Calculated properties

With r2SCAN on HSE06 geometries, we obtain for the vacancy–Ag complex (V_Zn–Ag_Zn) in zinc monoxide (charge +1, spin 1, about C1 symmetry, nucleus: O with 3 Zn at 1.96 to 2.00 Å and 1 Ag at 2.25 Å, 6.22 Å from the atom with the most spin) (remark: the ground state is unsure) a ¹⁷O NQCC of -3.37 MHz and a spin-up minus spin-down electron count in the atom's Voronoi cell of -0.009 electrons.

Calculations on the Cl–C complex (Cl_C–C_Si) in 4H-carborundum (4H polytype, charge 0, spin 1/2, on the hexagonal site of C and the quasi-cubic site of Si, about Cs symmetry, nucleus: C with 4 Si at 1.83 to 1.89 Å, 1.83 Å from the atom with the most spin) with PBEsol on HSE06 geometries yield a ¹³C Fermi contact term a of 25.7 MHz, a ¹³C anisotropic hyperfine parameter b (A∥ = a + 2b) of 1.76 MHz and a spin-up minus spin-down electron count in the atom's Voronoi cell of 0.030 electrons.

Calculations on an ordered monolayer of the thiol C12H26S (R-SH → RS* + ½ H2, R = dodecyl) on bare RuAl(110) with optB88-vdW on rev-vdW-DF2 geometries (remark: this kind of calculation missed its lab check; r2SCAN+rVV10's magnetism here may be an artefact) yield a SAM packing density with the lowest energy per adsorbate (3.19 vs 3.99 vs 5.32) of 3.99 molecules/nm².

Calculations on a near-interface oxygen vacancy in the Al2O3/In-terminated InP(001) stack (3.5 Å into the amorphous Al2O3 from interface 1, the upper cation-terminated (001) face of InP against Al2O3, at a site bonded to 3 Al, Fermi level at the VBM of InP, against O2 molecules) with HISS (remark: one site in one model; not checked against measurements) yield a ΔEf, charge state +1 of 6.09 eV and a ΔEf, charge state 0 of 7.17 eV.

With r²SCAN, we obtain for a Ga atom (with a share of the trapped electrons; neighbours O at 1.83, 1.87 and 1.97 Å; nearest metal Ga at 2.52 Å; 1.8 Å from the defect) at an O vacancy (charge 0; the missing O was bonded to 3 Ga; nearest metals Ga at 1.4 Å, Ga at 1.8 Å, Ga at 2.2 Å, Ga at 2.8 Å and Ga at 3.0 Å) in amorphous Ga2O3 (a-Ga2O3) (remark: such values missed their lab check; a learned potential made the glass; the sign means little, as η is near 1) a nuclear quadrupole coupling constant C_Q of ⁷¹Ga of -22.2 MHz and a ηQ of 0.90.

Calculations on Cl at a vacancy trap on the Al sublattice of Ni2Al3 (P-3m1) (lowest of the inequivalent Al sites, Cl with 3 Al and 1 Ni neighbours, host Ni displaced from lattice sites, vacancy formation included, Cl referenced to Cl2 gas, removed Al to the pure element) with r2SCAN+rVV10 on rescaled r2SCAN geometries (remark: not checked against measurements) yield a solution energy without ZPE correction of 2.51 eV and an impurity solution energy after r2SCAN zero-point correction of 2.53 eV.

Calculations on the etch step *Ti + *OH + HBr(g) → *Ti-Br + H2O(g) (HBr turning OH into H2O; once the site has reacted with 1 HBr) on pristine (101) facet of anatase TiO2 (cell area 1.16 nm²) with rev-vdW-DF2//r2SCAN+rVV10 (remark: not checked against measurements; a higher saddle may lie on the way; includes a rearrangement after desorption; the barrier may be largely the molecule's release from another site) yield an overall Ea (max. rise from any state to a later one, incl. desorption) of 0.72 eV.

Calculations on gaseous SbOF (name: fluorooxoantimony) with G0W0@ωB97X-D3(BJ)//ωB97X-D3(BJ) yield a BE of occupied level 1 (levels counted from the highest, degeneracies grouped) of 10.9 eV.

Calculations on the dissociation of SiF4* into SiF3* and F* on the Si-terminated (112) surface of tetragonal WSi2 precovered with 14.5 Si/nm² (supercell area of 1.24 nm²) with harmonic transition-state theory on r2SCAN+rVV10//rev-vdW-DF2 (remark: the same calculation in rev-vdW-DF2 missed its lab check on clean surfaces' barriers; an adsorbed state may be short-lived; the barrier may be far too high, as the path may not begin at the reactant's lowest pose; the search may have missed a lower arrangement of the layer; DFT didn't follow the whole path) yield a log10 of the rate constant of the forward reaction in s⁻¹ at 200 °C of 3.8, a log10 of the rate constant of the forward reaction in s⁻¹ at 300 °C of 5.1 and a log10 of the rate constant of the forward reaction in s⁻¹ at 400 °C of 6.1.

With harmonic transition-state theory on RPBE//rev-vdW-DF2, we obtain for the reaction Rh(acac)(cod)* → Rh(cyclo[CH2CH2CHCHCH2CHCHCH])(acac)* + H* on Rh(100) (acac: acetylacetonate, cod: 1,5-cyclooctadiene) a log10 of the rate constant of the forward reaction in s⁻¹ at 200 °C of 5.8, a log10 of the rate constant of the forward reaction in s⁻¹ at 300 °C of 7.0, a log10 of the rate constant of the forward reaction in s⁻¹ at 400 °C of 7.9, a log10 of the backward rate constant in site⁻¹ s⁻¹ at 300 °C and unit coverages of 6.8 and a log₁₀ of the surface reaction probability per collision from the gas phase at 300 °C of -12.5.

With r²SCAN, we obtain for a Ga atom (bonded to 4 O; 3.86 Å from the defect) at an O vacancy with one H 2.9 Å away (charge -1; as H on metal; the missing O was bonded to 4 Ga; the metals nearest to the vacant site are Ga at 1.4 Å, Ga at 1.5 Å, Ga at 2.4 Å, Ga at 3.5 Å and Ga at 3.8 Å) in In-Ga-O in the amorphous phase (In:Ga at. ratio 1:5) (remark: not checked against measurements; a learned potential made the glass; metals trap two of the electrons, and in HSE06 such forms are almost never as stable as charge +1; without the cell's charged background, about 0.2 eV higher per unit of positive charge; with the core hole its sign may differ) an initial-state ΔBE(Ga 1s) vs. the Ga mean in the defect-free film of -0.17 eV and a Ga 1s binding energy shift without final-state effects, relative to the same atom in the absence of the defect of -0.06 eV.

Calculations on diffusion of the pair of substitutional P and a vacancy on Ni sites along the coincidence interface of NiAl(110) with Si-terminated 3C-SiC(111) (10:14 coincidence cell, rotation angle 10.9°, SiC strained by 1.4% and -0.6%) with r²SCAN (remark: this method missed its lab check; an idealized interface; a path might leave an antisite behind) yield a migration barrier Em, [1-10] direction of 3.04 eV, a migration barrier along the easiest direction, referenced to bulk of 1.05 eV and a migration barrier in the easiest direction minus the bulk's, plus the segregation energy of -0.78 eV.

With binary-encounter-Bethe (BEB) theory on G0W0 levels//ωB97X-D3(BJ), we obtain for gaseous AsH(tBu) (name: (tert-butyl)hydridoarsenic) (remark: not checked against measurements) an electron energy at which the ionization cross section peaks of 66 eV.

Calculations on the dissociation step *CH3OH → *CH3 + *OH on Cl/Mo(321) with 7.2 Cl atoms per nm² already on the surface (supercell area of 1.11 nm²) with optB88-vdW//rev-vdW-DF2 (remark: the same calculation in rev-vdW-DF2 missed its lab check on clean surfaces' barriers) yield an intrinsic activation energy of the surface step, from the adsorbed reactant of 0.92 eV, a transition-state energy relative to the separately adsorbed products of 2.37 eV and a ΔEa,app (covered − clean), with gas-phase reference states of 0.23 eV.

Calculations on a surface O atom (bonded to H and Si, and to Ga of the adsorbate; donating an H bond to O; 0.1 Å below the adsorbate-free surface's top heavy atom) beside intact adsorbed GaCl3 on α-SiO2(0001) (quartz) with 9.7 geminal Si–OH groups per nm² (0.70 nm⁻² coverage) with HSE06 ΔSCF on r2SCAN+rVV10 geometries (remark: its lab check passed, but had no case like this) yield an O 1s binding energy (referenced to the vacuum level of the adsorbate-free surface, calibrated to one measured line) of 538.97 eV and a ΔEB(O 1s) relative to the substrate line of 0.99 eV.

Calculations on a Zn atom (bonded to 4 O; 3.46 Å from the defect) at an O vacancy holding one H (charge -1; as H on metal; the missing O was bonded to 2 Ga and 1 Zn; nearest metals Ga at 1.4 Å, Ga at 1.6 Å, Zn at 1.7 Å, Zn at 3.2 Å and Zn at 3.3 Å) in amorphous Ga-Zn oxide (Ga:Zn = 1:5) with LAK on r2SCAN geometries (remark: such values missed their lab check; a learned potential made the glass; it may ionize in a larger cell; metals trap two of the electrons, and in HSE06 such forms are almost never as stable as charge +1) yield an electric quadrupole interaction constant C_Q(⁶⁷Zn) of 19.6 MHz.